{"formula": "AgBaTeF", "sg": "P4/nmm", "xc": "r²SCAN+rVV10", "pressure derivative of the band gap [meV/GPa]": 65.0, "calculated band gap volume deformation potential [eV]": -3.08, "calculated dE_g^dir/d ln V [eV]": -3.08, "bulk modulus [GPa]": 47.4}
{"formula": "strontium lanthanum manganese oxide (Sr4LaMn5O15)", "sg": "C2/m", "xc": "r²SCAN+U", "pressure derivative of the band gap [meV/GPa]": -20.5, "calculated band gap volume deformation potential [eV]": 3.73, "volume dependence of the magnetic moment, ∂ln m/∂ln V": 0.46, "bulk modulus [GPa]": 181}
{"formula": "strontium copper silver phosphide (Sr2CuAgP2)", "sg": "P-6m2", "xc": "r²SCAN", "pressure derivative of the band gap [meV/GPa]": -4.7, "calculated band gap volume deformation potential [eV]": 0.30, "calculated dE_g^dir/d ln V [eV]": -4.05, "bulk modulus [GPa]": 64.0}
{"formula": "strontium indium fluoride (SrIn2F6)", "sg": "C2/c", "xc": "r²SCAN", "pressure derivative of the band gap [meV/GPa]": 51.7, "calculated band gap volume deformation potential [eV]": -0.62, "calculated dE_g^dir/d ln V [eV]": -1.71, "bulk modulus [GPa]": 12.1}
{"formula": "C12H15BN2", "sg": "P21/m", "xc": "r²SCAN+rVV10", "pressure derivative of the band gap [meV/GPa]": -187, "calculated band gap volume deformation potential [eV]": 1.97, "calculated dE_g^dir/d ln V [eV]": 1.54, "bulk modulus [GPa]": 10.5}
{"formula": "strontium indium rhodium oxide (Sr2InRhO6)", "sg": "P21/c", "xc": "r²SCAN", "pressure derivative of the band gap [meV/GPa]": -6.9, "calculated band gap volume deformation potential [eV]": 1.05, "calculated dE_g^dir/d ln V [eV]": 0.93, "volume dependence of the magnetic moment, ∂ln m/∂ln V": 0.25, "bulk modulus [GPa]": 152}
{"formula": "O2Mn2F9", "sg": "C2/c", "xc": "r²SCAN+U+rVV10", "pressure derivative of the band gap [meV/GPa]": 57.3, "calculated band gap volume deformation potential [eV]": -1.74, "calculated dE_g^dir/d ln V [eV]": -1.74, "volume dependence of the magnetic moment, ∂ln m/∂ln V": 0.06, "bulk modulus [GPa]": 30.4}
{"formula": "calcium gallium nitride (Ca3Ga2N4)", "sg": "C2/m", "xc": "r²SCAN", "pressure derivative of the band gap [meV/GPa]": 15.7, "calculated band gap volume deformation potential [eV]": -1.70, "calculated dE_g^dir/d ln V [eV]": -1.70, "bulk modulus [GPa]": 109}
{"formula": "cesium bismuthide", "sg": "Fm-3m", "xc": "r²SCAN+rVV10", "pressure derivative of the band gap [meV/GPa]": 292, "calculated band gap volume deformation potential [eV]": -3.46, "bulk modulus [GPa]": 11.8}
{"formula": "Er4Na5Si4O16F", "sg": "I-4", "xc": "r²SCAN", "remark": "4f levels left out", "pressure derivative of the band gap [meV/GPa]": 59.4, "calculated band gap volume deformation potential [eV]": -7.33, "calculated dE_g^dir/d ln V [eV]": -7.67, "bulk modulus [GPa]": 123}
{"formula": "TlFe2Se2", "sg": "Cmcm", "xc": "r²SCAN", "pressure derivative of the band gap [meV/GPa]": -15.4, "calculated band gap volume deformation potential [eV]": 0.65, "calculated dE_g^dir/d ln V [eV]": 0.53, "volume dependence of the magnetic moment, ∂ln m/∂ln V": 0.18, "bulk modulus [GPa]": 41.9}
{"formula": "CeClF2", "sg": "Cmcm", "xc": "r²SCAN+U", "pressure derivative of the band gap [meV/GPa]": -18.3, "calculated band gap volume deformation potential [eV]": 1.10, "calculated dE_g^dir/d ln V [eV]": 1.10, "volume dependence of the magnetic moment, ∂ln m/∂ln V": 0.04, "bulk modulus [GPa]": 59.8}